DFT results

SevenNet-l3i5 (machine-learned potential) gives LaScSe3 (space group P3m1) (remark: doubtful: it relaxed to a cell whose proportions differ from the given one's by over 8%) a c11 of 46.63 GPa, a c12 of 57.84 GPa, a c13 of 33.09 GPa, a c33 of 36.35 GPa and a c44 of 12.61 GPa.

LDA predicts that Li₂AgSb (space group Fm3̄m) (remark: doubtful: differences from other cells or methods may come from unequal k-meshes, smearings or other settings) has a c11 of 50.21 GPa, a c12 of 58.99 GPa and a c44 of 50.27 GPa.

PET-OMat-S (machine-learned potential) predicts that vanadium monohydride (space group Fm3̄m) (in the unit cell of NiH) has a c11 of 468.3 GPa, a c12 of 469.7 GPa and a c44 of -130.8 GPa.

SevenNet-0 (machine-learned potential) predicts that HfZrNb₂O₈ (space group I4̄) has a c11 of 281.6 GPa, a c12 of 111.8 GPa, a c13 of 81.41 GPa, a c33 of 233.1 GPa and a c44 of 22.48 GPa.

MACE-MPA-0 (machine-learned potential) gives TaWCN (space group R3m) a c11 of 300.9 GPa, a c12 of 326.8 GPa, a c13 of 242.8 GPa, a c33 of 439.8 GPa and a c44 of -294.5 GPa.

GGA-PBE gives Ti (space group Im-3m) (remark: doubtful: the cell is unstable against strain in DFT) a c11 of 91.70 GPa, a c12 of 114.1 GPa and a c44 of 41.23 GPa.

PET-OMAD-S (machine-learned potential) predicts that rock-salt vanadium(II) oxide (space group Fm3̄m) (remark: doubtful: the cell is unstable against strain in DFT) has a c11 of 435.7 GPa, a c12 of 137.1 GPa and a c44 of -52.69 GPa.

vdW-DF-C09 predicts that Ba₂LaSbO₆ (space group R3̄) has a c11 of 171.2 GPa, a c12 of 135.9 GPa, a c13 of 87.83 GPa, a c33 of 176.8 GPa and a c44 of 22.48 GPa.

PET-OMat-S (machine-learned potential) gives B2 NbRu (space group Pm3̄m) (remark: doubtful: the cell is unstable against strain in DFT) a c11 of 200.8 GPa, a c12 of 236.7 GPa and a c44 of 57.11 GPa.

SevenNet-0 (machine-learned potential) gives Fe₂Co₃Au₃ (space group P4̄m2) a c11 of 165.2 GPa, a c12 of 186.2 GPa, a c13 of 125.8 GPa, a c33 of 194.8 GPa and a c44 of 33.04 GPa.

PET-MAD-S 1.6 (machine-learned potential) predicts that AlBNAs (space group R3m) has a c11 of 218.8 GPa, a c12 of 112.9 GPa, a c13 of 14.21 GPa, a c33 of 173.3 GPa and a c44 of -11.73 GPa.

MACE-MPA-0 (machine-learned potential) predicts that Tl₂LiInCl₆ (space group P3̄m1) has a c11 of 15.07 GPa, a c12 of 10.43 GPa, a c13 of 1.06 GPa, a c33 of 27.65 GPa and a c44 of -1.00 GPa.

MACE-MPA-0 (machine-learned potential) predicts that Cs2PbSiO4 (space group P-3m1) has a c11 of 62.24 GPa, a c12 of 99.77 GPa, a c13 of 38.15 GPa, a c33 of 116.5 GPa and a c44 of 20.09 GPa.

PET-OMAD-S (machine-learned potential) predicts that Nb₃Ga (space group Pm3̄m) (remark: doubtful: the cell is unstable against strain in DFT) has a c11 of 116.9 GPa, a c12 of 158.8 GPa and a c44 of 79.37 GPa.

PET-MAD-S 1.6 (machine-learned potential) gives In₂S₂Te (space group I4/mmm) a c11 of 27.17 GPa, a c12 of 97.76 GPa, a c13 of 54.63 GPa, a c33 of 72.04 GPa and a c44 of -11.92 GPa.

SevenNet-l3i5 (machine-learned potential) gives BaMo₂As₂ (space group I4/mmm) (remark: doubtful: the cell is unstable against strain in DFT) a c11 of 66.24 GPa, a c12 of 91.15 GPa, a c13 of 39.93 GPa, a c33 of 59.21 GPa and a c44 of 26.14 GPa.

PET-OMat-S (machine-learned potential) gives Hf2Si4CGe5 (space group P3m1) a c11 of 66.77 GPa, a c12 of 57.17 GPa, a c13 of 68.12 GPa, a c33 of 166.5 GPa and a c44 of -31.39 GPa.

PET-OMat-S (machine-learned potential) predicts that Nb₂TiC (space group P6₃/mmc) has a c11 of 167.9 GPa, a c12 of 231.6 GPa, a c13 of 85.08 GPa, a c33 of 266.4 GPa and a c44 of 25.99 GPa.

GGA-PBE gives AlCNi₃ (space group Pm3̄m) (remark: doubtful) a c11 of 367.3 GPa, a c12 of 110.3 GPa, a Poisson's ratio νH in the Hill approximation of 0.327 and a polycrystalline P-wave velocity of 6.692 km/s.

MACE-MPA-0 (machine-learned potential) predicts that PbZnS₂ (space group P3m1) has a c11 of 60.99 GPa, a c12 of 25.43 GPa, a c13 of 20.49 GPa, a c33 of 63.75 GPa and a c44 of -8.59 GPa.

MACE-MPA-0 (machine-learned potential) gives scandium orthoaluminate (space group R3m) a c11 of 252.5 GPa, a c12 of 80.60 GPa, a c13 of 5.30 GPa, a c33 of 203.1 GPa and a c44 of -337.5 GPa.

PET-OMat-S (machine-learned potential) predicts that ZrTaF₆ (space group Fm3̄m) has a c11 of 217.0 GPa, a c12 of 23.26 GPa and a c44 of -2.96 GPa.

r²SCAN predicts that VTiSi (space group F4̄3m) (remark: doubtful: the cell is unstable against strain in DFT) has a c11 of 83.46 GPa, a c12 of 84.40 GPa and a c44 of 30.61 GPa.

r²SCAN gives zirconium oxide sulfide (space group F4̄3m) (remark: doubtful: the cell is unstable against strain in DFT) a c11 of 301.7 GPa, a c12 of 77.20 GPa and a c44 of -2202 GPa.